First-principles data

We ran HSE06 on C40 VSi2 (space group P6422) and found that its formation energy per atom is -0.5 eV atom⁻¹. In the lab, it shows a formation enthalpy of -125.6 kJ/mol, or -0.4339 eV/atom (hexagonal).

When Ca3SSe2 (space group P-3m1, trigonal) is calculated with r2SCAN, the formation energy per atom is -2.4 eV atom⁻¹.

We ran HSE06 on NaHg2GaTe4 (space group I-42m, tetragonal) and found that its formation energy per atom is -0.5 eV atom⁻¹.

We ran HSE06 on Ga3Al3N5As (space group P3m1) (remark: doubtful: it includes the strain energy of another functional's geometry) and found that its formation energy per atom is -0.7 eV atom⁻¹.

When InGdPtGe2 (space group I-4m2, tetragonal) is calculated with MS-PBEl, the formation energy per atom is -0.5 eV atom⁻¹.

We ran r2SCAN on BaBi2S6 (space group P-31m, trigonal) and found that its formation energy per atom is -0.4 eV atom⁻¹.

We ran LDA on GaPS2Se2 (space group P1) (remark: doubtful: it includes the strain energy of another functional's geometry) and found that its formation energy per atom is -0.4 eV atom⁻¹.

When GeSn2Te3 (space group P-3m1, trigonal) is calculated with optB88-vdW, the formation energy per atom is -0.2 eV atom⁻¹.

We ran PBEsol on vanadium sesquisulfide (space group R-3c, rhombohedral) and found that its formation energy per atom is -1.0 eV atom⁻¹.

We ran r2SCAN+rVV10 on CoPdNi4 (space group Cmmm, orthorhombic) (remark: doubtful: it includes the strain energy of another functional's geometry) and found that its formation energy per atom is 0.0 eV atom⁻¹.

When SrPtCuZn (space group R3m) is calculated with r2SCAN+D3(BJ)-ATM, the formation energy per atom is -0.5 eV atom⁻¹.

We ran PET-OMAD-S (machine-learned potential) on Zr4Ta4Ag3Au (space group I4mm, tetragonal) and found that its formation energy per atom is -0.1 eV atom⁻¹.

When AgBSe2 (space group I-42d) is calculated with OFR2, the formation energy per atom is -0.1 eV atom⁻¹.

We ran revTPSS on Zn4SeTe3 (space group P3m1, trigonal) (remark: doubtful: it includes the strain energy of another functional's geometry) and found that its formation energy per atom is -0.4 eV atom⁻¹.

We ran HSE06 on ZrNbMoIr (space group F-43m, cubic) and found that its formation energy per atom is -0.6 eV atom⁻¹.

We ran r2SCAN on KAlSnO4 (space group I-4, tetragonal) and found that its formation energy per atom is -2.2 eV atom⁻¹.